DFT results

## BTeF (space group R3m)
PET-MAD-S 1.6+D3(BJ) (machine-learned potential) results
average volume per atom: 19.5 Å³/atom

## SbSe5 (space group P2/m)
r2SCAN-L results
average volume per atom: 25.6 Å³/atom

## SiSe2 (space group I-42d)
HSE06 results
calculated band gap: 3.42 eV
measured: SiSe2 (phase not stated): band gap 2.4 eV

## Ti₄C₂SbP (space group P6̄m2)
PBEsol results
lowest ω_opt(Γ) (< 0 if imaginary): 94.72 cm⁻¹
ρph(300 K) in the ab plane: 31.66 μΩ cm
phonon-limited electrical resistivity ρc at 300 K: 77.98 μΩ cm
EPC constant λ: 0.477
electron mean free path at 300 K: 4.205 nm

## AuRh (space group P6̄m2), using the IrRh cell parameters
r2SCAN results
mean ρ0 × λ over crystal directions: 5.960 10⁻¹⁶ Ω m²
(ρλ)_ab: 6.333 10⁻¹⁶ Ω m²
ρ0λ along c: 5.332 10⁻¹⁶ Ω m²

## D019 MoIr₃
TPSS results
remark: doubtful
near-Fermi-level density of states (DOS, window half-width ≈ 0.2 eV): 0.672 states/eV per atom

## HfSe₂ (hafnium diselenide) (space group R3̄m), (0001)-plane biaxial strain: +3%, cell clamped out of plane
rev-vdW-DF2 results
ΔE vs. the undeformed cell: 18.28 meV/atom
average in-plane stress (tensile positive): 3.603 GPa

## stannite CuZn₂InS₄, uniaxially strained by +2.4% along [110]
r2SCANh results
calculated lowest direct bandgap: 1.857 eV

## VRu₂Zn (space group P4/mmm), uniaxially strained by -1.5% along [110]
r2SCAN results
near-Fermi-level density of states (DOS, window half-width ≈ 0.2 eV): 0.630 states/eV per atom
⟨vF⟩: 3.772 10⁵ m/s
ΔE vs. the undeformed cell: 2.785 meV/atom
uniaxial stress (tension positive): -4.445 GPa

## Fe₄Al₃GaGe₄ (space group I4mm)
PET-OMat-S (machine-learned potential) results
average volume per atom: 14.5 Å³/atom

## CuAl5O8 (space group F-43m)
MACE-MPA-0 (machine-learned potential) results
Hill-averaged Poisson ratio: 0.304
isotropic aggregate VP: 9.098 km/s
polycrystalline transverse sound velocity: 4.829 km/s
θD from the mean sound velocity: 757.3 K

## ordered Ta₀.₅Nb₀.₅W₂ (space group P3̄m1)
PBEsol results
near-Fermi-level density of states (DOS, window half-width ≈ 0.2 eV): 0.426 states/eV per atom
isotropic shear modulus μ (Hill approximation): 120.9 GPa
VRH Young's modulus: 317.0 GPa
elastic stiffness c11: 435.2 GPa
elastic stiffness c12: 195.7 GPa
elastic stiffness c13: 208.6 GPa

## SrCu₂O₄ (space group I4₁/a)
LDA results
remark: doubtful
conduction-band effective mass: 7.92 m0

## ordered MgSe₀.₅S₀.₅ (space group P4/mmm), periodic 1/1 multilayer
LDA results
calculated band gap: 2.00 eV

## K2TiF6 (space group Fm-3m)
B3PW91 results
calculated lowest direct bandgap: 7.488 eV
median optical transition energy: 14.46 eV

## BaSrAg₂Se₃ (space group Cm)
r2SCAN results
formation energy from the elements: -1.38 eV atom⁻¹